Calculated properties

| Formula | Space group | Method | Result |
|---|---|---|---|
| CuCo₂Ti₃ | P3̄m1, No. 164 | SevenNet-l3i5 (machine-learned potential) | shear modulus (Hill average) 24.93 GPa; Young's modulus (Hill average) 70.58 GPa; elastic constant C11 168.9 GPa; elastic constant C12 127.6 GPa; elastic constant C13 115.1 GPa; elastic constant C33 207.1 GPa |
| Mo₂Nb₄SiGe₃ | Amm2, No. 38 | PET-OMat-S (machine-learned potential) | shear modulus (Hill average) 91.64 GPa; Young's modulus (Hill average) 235.8 GPa; highest zone-centre vibration of the computed cell 395.5 cm⁻¹; energy of mixing from Nb2MoSi2 and Nb2MoGe2 in the P4/mbm structure 0.811 meV/atom; Poisson's ratio (Hill average) 0.287; longitudinal speed of sound in a polycrystal 6.093 km/s |